First-principles data

compound  symmetry  case  functional  remark  result
Sr$_{2}$Pd$_{3}$AgBi$_{4}$  P-4m2, No. 115  neutral Pd-on-Bi antisite defect (site 3 of 3), supercell size: 30 atoms  r2SCAN  -  mean outward shift of the defect site's first shell of neighbours -0.177 Å; largest shift of a host atom 0.377 Å
Sr$_{5}$Al$_{5}$Sn  P-6m2, No. 187  -  rev-vdW-DF2  doubtful  density of states within about 0.4 eV of the Fermi level 0.418 states/eV per atom
Pt$_{5}$Pd$_{3}$  P4/mmm, No. 123  (110) face, film 9.8 angstroms in thickness  r2SCAN+rVV10  -  density of states within about 0.2 eV of the Fermi level 1.669 states/eV per atom
Li$_{3}$Hg$_{2}$In$_{3}$S$_{8}$  P-4, No. 81  -  HSE06  -  density 4.500 g/cm³; mean distance to the nearest neighbour 2.465 Å; lattice constant a 5.773 Å; lattice constant c 11.33 Å; mean distance from S to its 4 nearest neighbours 2.485 Å
PdNi$_{2}$Si$_{4}$  R-3m, No. 166  Al incorporated on the Si sublattice (9-fold site), 1-in-16 replacement  r2SCAN  -  substitution energy -0.42 eV
Au$_{8}$Ag$_{3}$  -  (100)-oriented slab, film thickness ~13 Å, {510}-oriented with respect to the parent cubic axes, Pt in place of the outermost Au  r2SCAN  -  work function 5.06 eV
In5GaP5As  Pmm2  neutral P vacancy (site 1 of 5), 24-atom cell  r2SCAN  doubtful  net spin moment of the cell 0.482 μB; largest spin moment on one atom 0.066 μB
SrSbO2Cl  P21/m  (010) surface, 8.3 Å film  HSEsol  -  calculated band gap 4.17 eV
RuInO$_{4}$  -  (001)-oriented slab, approximately 8 Å thick, indexed in the ordered unit cell, with S on the outermost O sites  r2SCAN  -  net magnetic moment 0.04 μB/atom
CeRuAsO  P4/nmm, No. 129  -  MACE-MPA-0 (machine-learned potential)  -  volume 16.8 Å³/atom
Ti$_{2}$Sn$_{3}$Se$_{10}$  C2/m, No. 12  free-standing 2D crystal, 2L  HSE06+D3(BJ)  -  work function 6.10 eV
Pd$_{5}$Ni$_{4}$  Immm, No. 71  Cu incorporated on the Ni sublattice, doped with 25% copper  PBEsol  -  lattice constant a 2.679 Å; lattice constant b 8.032 Å; lattice constant c 10.84 Å; mean distance from the doped site to its 12 nearest neighbours 2.625 Å; change in volume per atom 0.701 %
Cd$_{3}$HgSeTe$_{3}$  Cm, No. 8  (010) face, film 6.8 angstroms in thickness  PBEsol  -  ionization energy 5.26 eV
Na3NbS2Se2  Fmm2  Bi substituting for Se, 1 in 8  PBEsol  -  lattice constant a 9.280 Å; lattice constant b 11.00 Å; lattice constant c 7.643 Å; mean distance from the doped site to its nearest neighbour 2.769 Å; change in volume per atom 2.715 %
Sc$_{5}$RuPd$_{4}$  P4/mmm, No. 123  -  r2SCAN  -  formation energy -0.90 eV/atom
Pd3Te2Se2  Cm  -  r2SCAN  -  formation energy -0.33 eV/atom